We ran r²SCAN on the (11-20) surface of CaRu2O6 [P-31m] (7.8 Å film) and found that its work function is 5.14 eV. We ran r²SCAN on Nb substituting for Fe in FeAl [Pm-3m] (1 in 16) (remark: doubtful) and found that its substitution energy is -2.17 eV.